## bare (110) face of NiAl vs. amorphous SiO2 with 4.1 OH per nm², initial uptake of tricarbonyl(trimethylenemethane)ruthenium with no inhibitor, precursor gas at 10 Pa
transition-state theory on optB88-vdW//r2SCAN+rVV10 (no better than guessing on published processes) results
remark: r2SCAN+rVV10 missed its lab check on sticking probabilities; first steps on ideal surfaces, not a film's selectivity; one patch of a glass that a learned potential made; the limits are for a further step that takes 1 s or no time; the reference surface relaxed to a lower form; the slab has a lower form; this approach missed its lab check on selectivity; uptake on NiAl(110) may be too high
lower limit of log10(uptake rate on NiAl(110) / uptake rate on SiO2) at 250 °C: 3.9
lower limit of log10(uptake rate on NiAl(110) / uptake rate on SiO2) at 350 °C: 1.5
log10 of the NiAl(110)/SiO2 uptake rate ratio, upper limit, at 250 °C: 6.1
log10 of the NiAl(110)/SiO2 uptake rate ratio, upper limit, at 350 °C: 8.7